r²SCAN-D4//ωB97X-D3(BJ) run on gaseous HfCpCl, name: chloro(cyclopentadienyl)hafnium (remark: not checked against measurements) finished: VDE of the anion = 0.70 eV
r²SCAN-D4//ωB97X-D3(BJ) run on gaseous Mo(MeCp)(NO), name: (methylcyclopentadienyl)(nitrosyl)molybdenum (remark: not checked against measurements) finished: VDE of the anion = 1.57 eV
ωB97M-V//ωB97X-D3(BJ) run on gaseous TiCl(NH3), name: amminechlorotitanium (remark: not checked against measurements; spin-contaminated) finished: VDE of the anion = 0.67 eV
CCSD(T)//ωB97X-D3(BJ) run on gaseous TaCl, name: tantalum monochloride (remark: not checked against measurements; not a one-electron transition, so may not be a spectrum's first strong band) finished: VDE of the anion = 1.36 eV